Computed values

Within a mean-field microkinetic model on optB88-vdW//rev-vdW-DF2 (worse than guessing on published processes), Mo growth on Mo(110) by thermal ALD, half-cycle A: Mo(C$_{6}$H$_{6}$)(CO)$_{3}$, half-cycle B: O$_{3}$ (doses: 10 Pa for 2 s then 100 Pa for 10 s, with 5 s purges) (remark: this model missed its lab check; the model has no sink for the precursor's carbon, so any that stays limits growth; saturation is unsure, as dense layers rebuild the surface; unlimited, CVD-like growth from an endless supply of gas, with solid C favoured; the precursor alone deposits more if its residues can form a compound) is found to have a net per-cycle Mo growth at 400 °C of 37 atoms/nm².